DFT results

DFT-PBEsol predicts that tetragonal ordered Sn₀.₅Ge₀.₅O₂ (#109) has a mass per unit volume of 6.538 g/cm3, an average nearest-neighbour interatomic distance of 1.918 Å, a lattice parameter a of 6.520 Å, a lattice parameter c of 6.102 Å, a mean nearest-neighbour (NN) distance of tin for a coordination number of 6 of 2.042 Å and a mean nearest-neighbour (NN) distance of germanium for a coordination number of 6 of 1.932 Å.
PET-OMat-S (machine-learned potential) predicts that In2AlN3 (Cmc21) has a cell volume per atom of 14.0 Å³/atom.
DFT-HSE06 gives a two-dimensional structure of ordered AlTe₀.₅Se₀.₂₅S₀.₂₅ (remark: doubtful) an E_vac − E_CBM of 3.45 eV.
DFT-HSE06 gives galena (lead sulfide) a calculated maximum bandgap in the neighbourhood of the Fermi energy of 0.791 eV and a calculated occupied-unoccupied gap of 0.791 eV. Experimentally, it has a band gap of 0.41 eV (cubic, 298 K).
PW91 gives orthorhombic CoNi₂Pt₂ (#44) a near-Fermi-level density of states (DOS, window half-width ≈ 0.2 eV) of 1.320 states/eV per atom, a spin polarization ratio near the Fermi energy of -61.90 % and a max. atomic spin moment m_s of 1.819 μB.
DFT-PBEsol gives a neutral Sc-on-Cd antisite in CdSc2O4 (Fd-3m) (28-atom cell) (remark: doubtful) a total spin magnetic moment of the cell of 0.174 μB and a max. atomic spin moment m_s of 0.008 μB.
r²SCAN+D3(BJ) predicts that a sheet of TiMoTe4 (Pmn21) (2 layers) has an average nearest-neighbour interatomic distance of 2.733 Å, a vertical height h between the lowest and highest atoms of 10.80 Å and a mean interlayer spacing ⟨d⟩ of 6.712 Å.
DFT-PBE predicts that Ge incorporated on the Si sublattice (Ge(Si)) (site 1 of 2) in orthorhombic PtSi₂Ti (#31) (12.5% Ge doping) has a near-Fermi-level density of states (DOS, window half-width ≈ 0.4 eV) of 0.431 states/eV per atom.